gaseous RuF6 (name: ruthenium hexafluoride) was studied in ωB97M-V//ωB97X-D3(BJ), where its F 2p share of the orbital emptied by vertical ionization equals 51 %, its Ru 4d share of the orbital emptied by vertical ionization equals 46 % and its root-mean-square radius of the orbital emptied by vertical ionization equals 1.4 Å.

an SnS-type monolayer of SnTe (at +1% biaxial strain, relaxed from a polar start) was studied in HSE06 on r2SCAN+rVV10 geometries (remark: not checked against measurements), where its in-plane 2D polarization equals 243 pC/m and its effective charge of a metal atom over its polar displacement equals 6.0 e.

Within PBEsol + Landauer transport, P substituting for Ni at the Σ3 (112)[1-10] symmetric tilt grain boundary in CsCl-type NiAl (4.98 solute atoms per nm²) (remark: the same calculation in r2SCAN missed its lab check on pure metals' clean boundaries; the solute changed the boundary's structure; may not be converged) is found to have a specific resistance added to the clean boundary's of 0.925 fΩ m², a specific resistance of 1.21 fΩ m², a mean electron reflection probability of 55.9 % and a Landauer conductance per area of 0.4633 ×10¹⁵ S/m².

adsorbed SiH<sub>4</sub> on Ge(110):H with every surface Ge site bearing one H (coverage 0.74 per nm², intact) was studied in r2SCAN+rVV10, where its deformation energy of the surface equals 0.00 eV, its deformation energy of the adsorbate equals 0.00 eV, its interaction energy of the deformed adsorbate and surface equals -0.15 eV, its nonlocal dispersion term of the adsorption energy equals -0.10 eV, its zero-point energy change on adsorption equals 0.03 eV and its highest harmonic wavenumber of the adsorbate equals 2237 cm-1.

Within PBE0-D3(BJ)/SMD//B3LYP-D4 with no outer waters, the aqueous equilibrium [AuI2]⁻ + I⁻ ⇌ [AuI3]²⁻ (remark: the same calculation in ωB97M-V/SMD missed its lab check; the method's mean absolute error on like measurements is 8.8 log units) is found to have a log10 of the binding constant at 25 °C of -5.3.

Within HSE06 + Boltzmann transport with a constant relaxation time, orthorhombic Y<sub>3</sub>In<sub>5</sub> in Cmcm (r2SCAN structure, axes b < a < c) (remark: the same calculation in r2SCAN missed its lab check on Hall coefficients for a constant mean free path; the mean Hall coefficient's sign depends on the scattering that is assumed) is found to have an ordinary weak-field Hall coefficient at 295 K (negative if electron-like) (field along a) of -0.974 ×10⁻¹⁰ m³/C, an ordinary weak-field Hall coefficient at 295 K (negative if electron-like) (field along b) of -5.45 ×10⁻¹⁰ m³/C, an ordinary weak-field Hall coefficient at 295 K (negative if electron-like) (field along c) of -6.07 ×10⁻¹⁰ m³/C and an ordinary weak-field Hall coefficient at 295 K (negative if electron-like) (averaged over directions) of -4.16 ×10⁻¹⁰ m³/C.

Within r2SCAN-D4/SMD//B3LYP-D4, the aqueous cleavage of the In-As bond of In(OH)2(H2O)-AsH2 (a cluster model of InAs) by acid hydrolysis with H3O⁺ (3 further explicit waters, etchant at 1 mol/L, hydrolysis) (remark: this method missed its lab check; includes the metal's uptake of water; the metal may hold too few waters) is found to have a Gibbs energy of the reactant complex relative to the separated reactants (25 °C) of -44.0 kJ/mol, a Gibbs energy of the first transition state relative to the separated reactants (3 H transfers, 25 °C) of 48.3 kJ/mol, a Gibbs energy of the intermediate relative to the separated reactants (with the bond whole and no new group other than water on the metal, 25 °C) of 5.2 kJ/mol, a Gibbs energy of the second transition state relative to the separated reactants (In-As breaks, 25 °C) of 23.4 kJ/mol and a Gibbs energy of the product complex relative to the separated reactants (25 °C) of 13.5 kJ/mol.

Within ωB97M-V//ωB97X-D3(BJ), the homogeneous gas reaction in which Ti(CH<sub>3</sub>)Cl<sub>3</sub> and Si<sub>2</sub>H<sub>6</sub> swap ligands to yield TiHCl<sub>3</sub> and CH<sub>3</sub>SiH<sub>2</sub>SiH<sub>3</sub> is found to have a Eckart tunneling factor at the highest transition state (100 °C) of 1.1, a Eckart tunneling factor at the highest transition state (200 °C) of 1, a Eckart tunneling factor at the highest transition state (300 °C) of 1 and a Eckart tunneling factor at the highest transition state (400 °C) of 1.

Within r2SCAN + Boltzmann transport with electron-phonon scattering, L12 HfRh<sub>3</sub> (remark: this method missed its lab check on Hall coefficients for a constant mean free path) is found to have an ordinary weak-field Hall coefficient at 295 K (negative if electron-like) of 2.61 ×10⁻¹⁰ m³/C and a phonon-limited Hall mobility at 295 K of 23 cm²/(V s).

monoclinic P21/c HfO<sub>2</sub> doped with 6.25% Sn on the cation sites (clamped to the polar phase's (001) plane at -2% biaxial strain, in its own lowest orientation, one quasi-random Hf30Sn2O64 cell) was studied in r2SCAN+rVV10, where its monoclinic angle equals 97.9 degrees, its volume per cation site equals 33.31 Å³ and its mean in-plane stress (positive if tensile) equals -9.7 GPa.

Within CCSD(T)//ωB97X-D3(BJ), the gas-phase ion-pair formation e⁻ + SiMe → Si⁺ + CH3⁻ + e⁻ (remark: not checked against measurements) is found to have a thermochemical threshold energy at 0 K of 10.99 eV.

solid Cu(C8H5F3NO)2 (C8H5F3NO has SMILES [O-]C(=Cc1ccccn1)C(F)(F)F) (molecular crystal, space group P-1, 2 formula units per primitive cell) was studied in r2SCAN+rVV10//rev-vdW-DF2 (remark: the same calculation in rev-vdW-DF2 missed its lab check on differences between like compounds; melting and decomposition are ignored), where its log10 of the vapor pressure in Pa (25 °C) equals -9.7, its log10 of the vapor pressure in Pa (125 °C) equals -2.7, its log10 of the vapor pressure in Pa (175 °C) equals -0.4, its log10 of the vapor pressure in Pa (225 °C) equals 1.5 and its sublimation temperature at a vapor pressure of 1 Torr equals 518 K.

Within HSE06 ΔSCF on r2SCAN geometries, an In atom (neighbours O at 2.10, 2.10, 2.10, 2.13 and 2.22 Å; nearest metal Ga at 2.99 Å) in amorphous indium gallium zinc oxide with an atomic ratio of In:Ga:Zn = 1:2:1 (defect-free, quenched sample 2) (remark: not checked against measurements; a learned potential made the glass) is found to have a core-level In 3d binding-energy shift (relative to its element's mean in the defect-free film) of 0.17 eV.

Within optB88-vdW//rev-vdW-DF2, the reaction RhCp(CO)2* → RhCp(CO)* + CO* on Si-terminated MnP-type RhSi(011) (axes b < a < c) (remark: the same calculation in rev-vdW-DF2 missed its lab check; the barrier may be too low, as DFT didn't follow the whole path) is found to have an activation barrier from the adsorbed reactant of 0.43 eV and an energy of the transition state relative to the gas-phase reactant of -1.59 eV.

Within optB86b-vdW, 3L MoSe<sub>2</sub> (AbA/BcB/CbC) (sites lettered from the bottom, anions in capitals) (remark: not checked against measurements) is found to have a valence band maximum relative to the vacuum above of -5.249 eV and a conduction band minimum relative to the vacuum above of -4.217 eV.

Within harmonic transition-state theory on r2SCAN+rVV10//rev-vdW-DF2, ring opening of adsorbed cyclo[CCCCH(O)CH] to CCHCH(O)CC* on Ru(10-15) (remark: the same calculation in rev-vdW-DF2 missed its lab check on barriers) is found to have a log10 of the forward rate constant in s⁻¹ (200 °C) of 5.7, a log10 of the forward rate constant in s⁻¹ (300 °C) of 7.0, a log10 of the forward rate constant in s⁻¹ (400 °C) of 7.9 and a log10 of the backward rate constant in s⁻¹ (300 °C) of 0.1.

A vacancy of N next to interstitial H in β-Si3N4 in P63/m (charge -3, Cs symmetry, local vibrational mode: the 2nd highest of 2, a bend or wag of H across its bond to Si, in a phonon gap) was studied in r2SCAN (remark: its lab check passed, but had no case like this), where its isotope shift of the harmonic wavenumber (¹⁵N in place of ¹⁴N at a nearby N) equals -4.1 cm-1.

Within r2SCAN with half a core hole, an O atom (neighbours Zn at 2.09 Å (which has 3 O), In at 2.10 Å (6 O), In at 2.25 Å (5 O), In at 2.33 Å (6 O); 2.57 Å from the defect) at an O vacancy (charge 0; the missing O was bonded to 1 In, 1 Ga and 2 Zn; nearest metals Zn at 1.5 Å, Ga at 2.0 Å, Zn at 2.3 Å, In at 2.9 Å and Ga at 3.3 Å) in amorphous InGaZnO4 (1 eV broadening, energy scale calibrated to ZnO's measured peak) (remark: such values missed their lab check; a learned potential made the glass) is found to have an onset of the O K-edge absorption (where the cross-section reaches 0.25 Mb) of 531.18 eV, a centroid of the O K-edge absorption (over 528 to 548 eV) of 538.06 eV, a peak energy of the O K-edge absorption (1st of 3 peaks) of 532.9 eV, a peak energy of the O K-edge absorption (2nd of 3 peaks) of 535.2 eV and a peak energy of the O K-edge absorption (3rd of 3 peaks) of 539.3 eV.

O<sub>i</sub>-C<sub>Al</sub> in α-Al<sub>2</sub>O<sub>3</sub> in R-3c (charge -3, C1 symmetry) was studied in r2SCAN, where its mean distance from C to 2 O neighbours (for the defect's C) equals 1.258 Å, its bond length O-C (the shortest at the defect) equals 1.242 Å and its net spin moment equals 0 μB.

Within transition-state theory on rev-vdW-DF2//r2SCAN+rVV10, the reaction H2 → H* + H* on bare W(110) (1.13 nm² cell, gas at 10 Pa) (remark: r2SCAN+rVV10 missed its lab check on barriers) is found to have a log10 of the reverse rate constant in s⁻¹ (250 °C) of 3.9 and a log10 of the reaction probability per collision (250 °C) of 0.0.

a rutile TiO<sub>2</sub> supercell (8 formula units) with 1 Hf substituting for Ti ((101) film clamped to the lattice of SnO2, space group P1, the ideal rutile cell's axes) was studied in LDA (remark: not checked against measurements; for one orientation of the dopants), where its lattice constant a equals 4.721 Å, its lattice constant b equals 4.725 Å, its lattice constant c equals 2.936 Å, its volume per formula unit equals 32.68 Å³ and its largest deviation of a cell angle from 90° equals 3.3 degrees.

hexagonal ZrNiGa in P-62m was studied in r2SCAN (remark: the lattice has imaginary phonons at 295 K in one or more functionals), where its lattice constant a equals 6.8455 Å and its lattice constant c equals 3.4473 Å.

Within r2SCAN + spin-orbit coupling, tetragonal Zr<sub>3</sub>Cu<sub>4</sub>Si<sub>6</sub> in I4/mmm (r2SCAN structure) is found to have a mean Fermi velocity of 6.16 ×10⁵ m/s.

Within r2SCAN+rVV10, atomic H adsorbed on GaN(10-10), with one NH2 on each top Ga and one H on each top N (coverage 1.01 per nm²) (remark: a self-trapped state could be lower; the gap nearly closes, so it's sensitive to the cell and method) is found to have a shortest bond from adsorbate H to surface N of 1.02 Å.

gaseous OsMe⁻ (triplet, anion of: methylosmium) was studied in ωB97X-D3(BJ) (remark: a ground state's spin is unsure), where its Hirshfeld charge on the Os atom equals -0.64 e, its Hirshfeld charge on the methyl ligand equals -0.36 e, its Hirshfeld spin population on the Os atom equals 1.99 and its Hirshfeld spin population on the methyl ligand equals 0.01.

Within rev-vdW-DF2//r2SCAN+rVV10, the reaction O-[C3H9Si]* + RuCpEt(CO)2 → O-Ru(C5H5)(CO)2* + [C3H9Si]Et (RuCpEt(CO)2 = dicarbonyl(cyclopentadienyl)(ethyl)ruthenium) at a full inhibitor layer of (dimethylamino)trimethylsilane (bound by SiMe3(NMe2) + H* → SiC3H9* + C2H7N; 0.7 per nm²) on methylated a-SiO<sub>2</sub> (SiOCH model) with 2.8 Si-CH<sub>3</sub> and 1.4 OH per nm² (1.45 nm² cell) (remark: not checked against measurements; a spectator ligand has slipped on or left its metal; one patch of a glass that a learned potential made; the slab may have a lower form) is found to have a reaction energy (from the separated reactants to the adsorbed products) of 1.76 eV and a reaction energy (from the separated reactants to the separated products) of 2.42 eV.

The band of the rock of NH2 bonded to Si (mixed with the Si-N stretch of NH2 bonded to Si; the lower in wavenumber of 2 such; 3 modes per cell) at the reacting site after the step N-H* + MoO2Cl2 → N-MoO2Cl* + HCl on NH<sub>2</sub>/H-terminated Si(100)-(2×1) (one of each per dimer, all NH<sub>2</sub> on the same side of the dimer row) (1.2 nm² cell) was studied in r2SCAN+rVV10 (remark: the product may have lower forms), where its share of the named motion in the band equals 57 %.

the Al + Sn system (two neutral atoms in free space) (lowest electronic state found, classical scattering by the repulsive part of the potential, Al striking Sn at rest, by laboratory energy) was studied in scalar-relativistic r2SCAN (remark: not checked against measurements; the basis may hold a barely bound electron too tightly), where its nuclear stopping cross section (at 3682 eV) equals 619 eV Å².

wurtzite Al<sub>0.75</sub>Sc<sub>0.25</sub>N doped with 8.33% B on the cation sites ((0001) film at -3% biaxial strain, one quasi-random Al32Sc12B4N48 cell, uniform polarization reversal through the layered hexagonal structure) was studied in r2SCAN+rVV10 (remark: not checked against measurements), where its switching barrier equals 344.3 meV per formula unit and its energy of the reversed state relative to the start, with the dopants left in place equals -7.2 meV per formula unit.

Within vdW-DF2, AlMe2Cl adsorbed on bare WC(0001), ending in W (coverage 1.14 per nm², intact) (remark: the same calculation in r2SCAN+rVV10 missed its lab check; at best metastable, as a reacted form is lower in r2SCAN+rVV10) is found to have an adsorption energy (against half a free [AlMe2Cl]2 molecule) of -0.67 eV.

Within HSE06, Ti on Si's site in HfSiO4 in I41/amd (remark: this method missed its lab check on levels) is found to have a zero phonon line (hole capture at charge -1) of 5.59 eV, a relaxation energy (hole capture at charge -1) of 1.16 eV, a mean phonon energy (hole capture at charge -1) of 93 meV, a lower bound on the Huang Rhys factor (hole capture at charge -1) of 12.5, a classical barrier to nonradiative capture (hole capture at charge -1) of 4.19 eV and an emission peak if radiative (hole capture at charge -1) of 4.42 eV.

Mo(110) with adsorbed AlF<sub>3</sub> was studied in rev-vdW-DF2, where its shortest bond from adsorbate Al to surface Mo equals 2.76 Å, its shortest bond from adsorbate F to surface Mo equals 2.24 Å and its longest Al-F bond length within the adsorbate equals 1.77 Å.